Computed values

We ran r2SCAN+D4 on AlSi2Te (P-3m1) and found that its calculated band gap E_g is 1.04 eV.
When MoY6O12 (R-3) is calculated with HSE06, the calculated band gap E_g is 3.65 eV.
When In3ZnAs3Se (R3m) is calculated with r2SCAN+rVV10, the calculated band gap E_g is 0.47 eV.
When Fe3Zr (R-3m) is calculated with r2SCAN, the calculated band gap E_g is 0.00 eV.
When LaLi2SiN3 (C2/m) is calculated with HSE06, the calculated band gap E_g is 2.38 eV.
When CuTi5Sb3 (P6_3/mcm) is calculated with r2SCAN, the calculated band gap E_g is 0.00 eV.
When Cs(H2S)(SeH) (P21/m) is calculated with HSE06, the calculated band gap E_g is 3.93 eV.
When Zn3Hg8MgS12 (Fmm2) is calculated with r2SCAN, the calculated band gap E_g is 0.62 eV.
When NaY2S3 (P63/mmc) is calculated with r2SCAN, the calculated band gap E_g is 0.00 eV.
We ran HSE06 on Ag2Sr2SeSF2 (P4mm) and found that its calculated band gap E_g is 2.12 eV.
We ran HSE06 on ordered Mg0.75Zn0.25Te (I-42m) and found that its calculated band gap E_g is 2.94 eV.
When Bi8Ag7CsF32 (P4/mmm) is calculated with r2SCAN0, the calculated band gap E_g is 4.86 eV.
When TaSrN2 (R-3m) is calculated with r2SCAN, the calculated band gap E_g is 0.00 eV.
We ran HSE06 on SnNiCu2 (F-43m) and found that its calculated band gap E_g is 0.00 eV.
We ran r2SCAN+D4 on Ge2Si5H2 (Cm) and found that its calculated band gap E_g is 1.14 eV.
When monazite-type LaAsO4 is calculated with HSE06, the calculated band gap E_g is 6.41 eV.
When Ni6O7 (P-3m1) is calculated with r2SCAN+U, the calculated band gap E_g is 2.86 eV.
We ran r2SCAN on Ir3YLa5 (Cm) and found that its calculated band gap E_g is 0.00 eV.
We ran HSE06 on Ca2ThMoO4(PO4)2 (I41/amd) and found that its calculated band gap E_g is 5.57 eV.
We ran HSE06 on pyroxene-type GaBiO3 and found that its calculated band gap E_g is 3.15 eV.
When Mn2C (Pnnm) is calculated with r2SCAN, the calculated band gap E_g is 0.00 eV.
We ran HSE06 on RaSnAs2 (I4/mcm) and found that its calculated band gap E_g is 0.30 eV.
We ran r2SCAN on W3Ga (Pmna) and found that its calculated band gap E_g is 0.00 eV.
We ran r2SCAN+rVV10 on Cu2ZnSiTe4 (Pmn21) and found that its calculated band gap E_g is 0.65 eV. Measurements on Cu2ZnSiTe4 (tetragonal, I-42m) find a band gap of 1.47 eV.